[PBEsol] NbPt2 (Immm), (010) surface, 4.0 Å film: mean distance to the closest neighbouring atom = 2.658 Å, vertical distance between the film's topmost and bottommost nuclei = 2.749 Å, smallest interatomic separation = 2.658 Å
[PBEsol] Ta3Ge2Si4, (001) film, about 13 Å thick ({0001} on the underlying hexagonal axes), with Sn for the outermost Si: mean distance to the closest neighbouring atom = 2.610 Å, separation of the outermost nuclei along the surface normal = 12.09 Å, separation between a replacement atom and the closest atom in the rest of the thin film = 2.835 Å
[PBEsol] BiLiMg(110) surface (F-43m), 6.9 Å film: mean distance to the closest neighbouring atom = 2.746 Å, vertical distance between the film's topmost and bottommost nuclei = 6.628 Å, smallest interatomic separation = 2.670 Å
[PBE] PtSeTe(11-20) surface (P3m1), 3.9 Å film: mean distance to the closest neighbouring atom = 2.521 Å, vertical distance between the film's topmost and bottommost nuclei = 2.453 Å, smallest interatomic separation = 2.511 Å
[PBEsol] L10 NiPd(110) surface (P4/mmm), 9.4 Å film: mean distance to the closest neighbouring atom = 2.539 Å, vertical distance between the film's topmost and bottommost nuclei = 7.612 Å, smallest interatomic separation = 2.486 Å
[PBE] wurtzite InAs (P63mc), (10-10) surface, 11.3 Å film: mean distance to the closest neighbouring atom = 2.645 Å, vertical distance between the film's topmost and bottommost nuclei = 9.447 Å, smallest interatomic separation = 2.588 Å
[PBEsol] PbSn4(100) surface (I-4m2), 4.7 Å film: mean distance to the closest neighbouring atom = 2.972 Å, vertical distance between the film's topmost and bottommost nuclei = 3.805 Å, smallest interatomic separation = 2.917 Å
[rev-vdW-DF2] FeI4Li (C2/m), free-standing 2D crystal, 1 layer: mean distance to the closest neighbouring atom = 2.773 Å, separation of the outermost nuclei along the surface normal = 3.273 Å, unit-cell edge length a = 3.964 Å, unit cell dimension b = 7.002 Å
[PBEsol] FePtSi4(11-20) surface (R-3m), 7.6 Å film (remark: doubtful): mean distance to the closest neighbouring atom = 2.295 Å, vertical distance between the film's topmost and bottommost nuclei = 5.846 Å, smallest interatomic separation = 2.251 Å
[r²SCAN] chalcopyrite CuGaS2(110) surface (I-42d), 9.4 Å film: mean distance to the closest neighbouring atom = 2.244 Å, vertical distance between the film's topmost and bottommost nuclei = 8.211 Å
[PBE] CuInTe2(010) surface (C2/m), 4.1 Å film: mean distance to the closest neighbouring atom = 2.520 Å, vertical distance between the film's topmost and bottommost nuclei = 3.648 Å, smallest interatomic separation = 2.419 Å
[PBEsol] C3HfTa2(001) surface (Cmcm), 9.0 Å film: mean distance to the closest neighbouring atom = 2.159 Å, vertical distance between the film's topmost and bottommost nuclei = 6.835 Å, smallest interatomic separation = 2.053 Å
[PBEsol] GeN2Zn(010) surface (P21/c), 12.7 Å film: mean distance to the closest neighbouring atom = 1.868 Å, vertical distance between the film's topmost and bottommost nuclei = 11.27 Å, smallest interatomic separation = 1.743 Å
[r²SCAN] Al2CoNi(110) surface (P4/mmm), 4.0 Å film: mean distance to the closest neighbouring atom = 2.449 Å, vertical distance between the film's topmost and bottommost nuclei = 2.121 Å, smallest interatomic separation = 2.447 Å
[PBE] ordered Hf0.5Zr0.5N(11-20) surface (P-6m2), 7.9 Å film: mean distance to the closest neighbouring atom = 2.169 Å, vertical distance between the film's topmost and bottommost nuclei = 6.329 Å, smallest interatomic separation = 2.073 Å
[PBE] ordered Mg0.5Zn0.5F2(100) surface (Cmmm), 10.1 Å film: mean distance to the closest neighbouring atom = 1.998 Å, vertical distance between the film's topmost and bottommost nuclei = 9.235 Å, smallest interatomic separation = 1.920 Å